DFT results

Within PBEsol+DMFT, CrB-type BMo (uniaxial [010] strain of -1.6%) is found to have a calculated band gap of 0.0 eV. In experiments on unstrained BMo (β, Cmcm), the band gap is 0 eV (metallic, no gap). Within OFR2, triclinic C$_{10}$H$_{16}$N$_{2}$O$_{8}$Pd [No. 1] is found to have a calculated band gap of 2.6 eV. trigonal Ga$_{7}$InSe$_{5}$Te$_{3}$ [No. 156] ((0001) biaxial strain, ε = +1.5%) was studied in r2SCAN50, where its calculated band gap equals 3.0 eV. trigonal Be$_{3}$Cd$_{3}$SeTe$_{5}$ [No. 156] (lattice fixed to that of Be$_{3}$Zn$_{3}$SeTe$_{5}$) was studied in LDA, where its calculated band gap equals 0.8 eV. Within HSE06, Ca2MgNi4Al3 [P-4m2] (on the lattice of Ca2MgPt4Al3) is found to have a calculated band gap of 0.0 eV. Within HSE06, MgTiS3 [C2/c] (on the lattice of MgSiS3) is found to have a calculated band gap of 2.3 eV. Sn3GeO8 [Immm] (-1.6% biaxial strain in the (001) plane) was studied in HSE06, where its calculated band gap equals 3.4 eV. Within TASK, orthorhombic ReTaTe$_{4}$ [No. 51] is found to have a calculated band gap of 0.6 eV. monoclinic S$_{5}$Se$_{3}$Sn$_{2}$V$_{2}$ [No. 6] was studied in HSE06+D3(BJ), where its calculated band gap equals 0.0 eV. Within HSE06+D3, orthorhombic CSe$_{2}$ [No. 62] (under an applied pressure of 2 GPa) is found to have a calculated band gap of 2.4 eV. WC-type NTa ((10-10) biaxial strain, ε = -2.4%) was studied in HSE03, where its calculated band gap equals 0.0 eV. Measurements on unstrained NTa (ε, hexagonal, P-62m) find a band gap of 0 eV (a metal, no gap). Within HSE06, trigonal Mo$_{2}$O$_{8}$Zr [No. 164] (uniaxial [11-20] strain of -2%) is found to have a calculated band gap of 4.5 eV. Within PBEsol+DMFT, tetragonal Co$_{9}$Ga$_{2}$Zn [No. 123] ((001) biaxial strain, ε = -1.5%) is found to have a calculated band gap of 0.0 eV. rhombohedral CNNaO [No. 160] (under an applied pressure of 12 GPa) was studied in HSE06@PBE, where its calculated band gap equals 6.2 eV. Within DSH, monoclinic CdMgO$_{6}$Sn$_{4}$ [No. 6] is found to have a calculated band gap of 0.8 eV. orthorhombic As$_{2}$Ga$_{4}$InSb$_{3}$ [No. 44] was studied in r²SCAN (remark: doubtful: the gap is so narrow that the bands may be crossed or inverted), where its calculated band gap equals 0.1 eV. Within r²SCAN, trigonal AgAl$_{2}$LaPt$_{2}$ [No. 164] is found to have a calculated band gap of 0.0 eV. Within HSE06, monoclinic CrPt$_{3}$Te$_{8}$ [No. 12] is found to have a calculated band gap of 0.0 eV. tetragonal Fe$_{3}$Si$_{2}$W [No. 123] (under an applied pressure of 12 GPa) was studied in vdW-DF2, where its calculated band gap equals 0.0 eV. Within r2SCAN+D3(BJ), trigonal CI$_{2}$Sc$_{2}$ [No. 164] is found to have a calculated band gap of 0.3 eV. Within vdW-DF-cx, orthorhombic CuMoRuW [No. 25] is found to have a calculated band gap of 0.0 eV. monoclinic AsGaIn$_{2}$P$_{2}$ [No. 8] was studied in GW (G0W0 from r2SCAN), where its calculated band gap equals 1.2 eV. Within GW (G0W0 from r2SCAN), PbN3Br [P21/m] is found to have a calculated band gap of 4.3 eV. Within HSE06@PBE, a 2D slab of AlSe is found to have a calculated band gap of 2.7 eV.